- low-density amorphous InGaZnO₄ (5.24 g/cm³), Zn atom (with a share of the trapped electrons; neighbours O at 1.98, 1.99 and 2.02 Å; nearest metal In at 2.66 Å; 4.3 Å from the defect) at interstitial H (charge -1; as a hydroxyl; nearest metals Ga at 2.5 Å, In at 2.6 Å, In at 2.9 Å, Ga at 2.9 Å and In at 3.0 Å): DFT (r2SCAN) (remark: not checked against measurements; a learned potential made the glass; metals trap two of the electrons, and in HSE06 such forms are almost never as stable as charge +1; includes a lasting rearrangement of the glass; without the cell's charged background, about 0.2 eV higher per unit of positive charge; with the core hole its sign may differ) initial-state Zn 1s core-level binding energy shift relative to the Zn average in the defect-free film 0.72 eV, ΔE_B(Zn 1s, initial state) with respect to the same site in the defect-free cell 0.50 eV